Calculated properties

H2CuSeO5 in P-1, P substituting for O (site 5 of 5), 1 in 20 | r2SCAN meta-GGA | M_tot per cell 5 Bohr magnetons | maximum atom-resolved spin moment 0.754 Bohr magnetons
zeta-divanadium pentoxide, neutral H interstitial, supercell of 42 atoms | r2SCAN+D3(BJ)-ATM | M_tot per cell 0.999 Bohr magnetons | maximum atom-resolved spin moment 0.552 Bohr magnetons
MnZnCa3O6 in R-3c, Li replacing Zn, 1 of 4 replaced | r2SCAN meta-GGA (remark: not the ground state) | M_tot per cell 11 Bohr magnetons | maximum atom-resolved spin moment 2.553 Bohr magnetons
rosiaite-type manganese(II) antimonate, Bi replacing Sb, with 16.7% bismuth | GAM | M_tot per cell 15 Bohr magnetons | maximum atom-resolved spin moment 4.613 Bohr magnetons